Computed values

formula	symmetry	method	result
AlFeHf(110) surface	No. 63	r²SCAN	surface energy σ 2.3 J/m2
BaSm2O4	Pnma	r²SCAN	atomic volume 17 A^3/atom
AgK5O2S	No. 123	the Bethe-Salpeter equation for an X-ray absorption spectrum (on r2SCAN's bands)	Bethe–Salpeter S 1s photoabsorption cross section at the lowest-energy peak 0.31 Mb
Zr21S8	I4/m	r²SCAN	calculated density 6.28 g/cm^3; energy above the convex hull of competing phases 12 meV/atom; cohesion energy 5.94 eV/atom; DOS at EF 0.71 per eV per atom